compound  symmetry  case  theory  result
orthorhombic neodymium tritelluride (NdTe3)  Cmcm  -  rVV10  net spin moment 0.8 μB per atom
tetragonal palladium tetrafluoride (PdF4)  I41md  -  SevenNet-0 (machine-learned potential)  ΔE_f -1.1 eV per atom
tetragonal RhCu(101) slab  I41/amd  film thickness 9.9 Å  r2SCAN  work function Φ 4.9 eV
MgMnTeSe  Pmm2  -  PBEsol  crystal density 4.184 g/cm³; avg. NN distance r_NN 2.585 Å; mean bond length at the Te site for 4-fold coordination 2.728 Å; mean bond length at the Se site for 4-fold coordination 2.561 Å